Simulation summary

monoclinic KFe2(HSeO3)(SeO3)3 (P2) was studied in r²SCAN+U, where its formation energy equals -1.26 eV per atom.

tetragonal Fe2CoNi2Pt (P4/mmm) was studied in r2SCAN meta-GGA, where its formation energy equals -0.10 eV per atom.

trigonal Gd3In5S12 (P3m1) was studied in r2SCAN meta-GGA, where its formation energy equals -1.31 eV per atom.

triclinic ScMoO2 (P-1) was studied in r2SCAN meta-GGA, where its formation energy equals -2.68 eV per atom.

rhombohedral Ba2SbI (R-3m) was studied in HSEsol, where its formation energy equals -1.61 eV per atom.

Within r2SCAN meta-GGA, Y4MnFe2AlO12 (P21/c) is found to have a formation energy of -3.06 eV per atom.

monoclinic ZrV2S5 (P21/m) was studied in r²SCAN+rVV10, where its formation energy equals -1.41 eV per atom.

orthorhombic Nb5B3 (Cmcm) was studied in r2SCAN meta-GGA, where its formation energy equals -0.63 eV per atom.

tetragonal chalcocite (Cu2S) was studied in r²SCAN+rVV10, where its formation energy equals -0.20 eV per atom. In the lab, Cu2S (chalcocite, P21/c) shows a formation enthalpy of -80.1 kJ/mol (298 K).

tetragonal ZrTi2Co (P4/mmm) was studied in r2SCAN meta-GGA, where its formation energy equals -0.14 eV per atom.

tetragonal NaCaAlIrO6 (P4/n) was studied in r2SCAN meta-GGA, where its formation energy equals -2.10 eV per atom.

Within DFT (PBEsol), orthorhombic Na2FeN2 (Ibam) is found to have a formation energy of -0.14 eV per atom.

orthorhombic Ca2MoCu (Pmma) was studied in r2SCAN meta-GGA, where its formation energy equals 0.01 eV per atom.

tetragonal NaGaH4 (I41/amd) was studied in r²SCANh, where its formation energy equals -0.16 eV per atom.

Within r2SCAN meta-GGA, Mn6Cu3Ga (P4/nmm) is found to have a formation energy of -0.13 eV per atom.

rhombohedral K3DyF6 (R3m) was studied in r2SCAN meta-GGA, where its formation energy equals -3.43 eV per atom.

Within r2SCAN meta-GGA, trigonal Ag3RhHfO5 (P-31m) is found to have a formation energy of -1.43 eV per atom.

Within r2SCAN meta-GGA, monoclinic Ba3Mo2As4 (Cm) is found to have a formation energy of -0.88 eV per atom.

trigonal GeSi2O6 (P3212) was studied in r2SCAN meta-GGA, where its formation energy equals -2.59 eV per atom.

Within r2SCAN meta-GGA, trigonal Y4B (P-31m) is found to have a formation energy of -0.13 eV per atom.

hexagonal KBa2BiFe4O10 (P63mc) was studied in r2SCAN meta-GGA, where its formation energy equals -1.98 eV per atom.

Within r²SCAN+rVV10, tetragonal MgSc2TaS6 (I-4m2) (ISPIN = 1) is found to have a formation energy of -1.75 eV per atom.

Within r2SCAN meta-GGA, monoclinic AgGaSiO5 (C2/c) is found to have a formation energy of -1.79 eV per atom.

Within r2SCAN meta-GGA, Y12MnCo4Pb (Immm) is found to have a formation energy of -0.18 eV per atom.